Simulation summary

Task: estimate the rev-vdW-DF2 result for ScSI [R-3m].
Answer: electron effective mass 2.04 electron masses

Q: What does LAK give for BaZnBiH [P3m1, no. 156]?
A: The electron effective mass is 0.05 electron masses.

Task: estimate the DFT (LDA) result for CsRbNaP [P63mc].
Answer: electron effective mass 0.15 electron masses

Task: estimate the TASK result for MgHg3S2Te2 [Amm2].
Answer: electron effective mass 0.09 electron masses

Q: What does optPBE-vdW give for H4 Rb4 S1 Se2 Te1 [#8]?
A: The electron effective mass is 0.36 electron masses.

Task: estimate the PBEsol+D3(BJ) result for Au<sub>2</sub>MgSiO<sub>4</sub> [C2/m, no. 12] (remark: doubtful: the gap is so narrow that the bands may be inverted).
Answer: electron effective mass 0.29 electron masses

Q: What does DFT (LDA) give for PbCdSSe [C2/m, no. 12] (remark: doubtful)?
A: The electron effective mass is 0.21 electron masses.

Q: What does HISS+SOC give for In<sub>3</sub>Al<sub>4</sub>Sb<sub>7</sub> [R3m, no. 160] (remark: doubtful)?
A: The electron effective mass is 0.21 electron masses.

Task: estimate the r²SCAN-L result for In2GaAlSb3As [P1].
Answer: electron effective mass 0.03 electron masses

Task: estimate the AM05 result for MoWO6 [Cmm2] (remark: doubtful).
Answer: electron effective mass 0.40 electron masses

Q: What does DFT-PBEsol give for Zn3CdO2Se2 [C2]?
A: The electron effective mass is 0.06 electron masses.

Q: What does DFT-HSE06 give for Mg2ZnSeTe2 [I-4m2]?
A: The electron effective mass is 0.17 electron masses.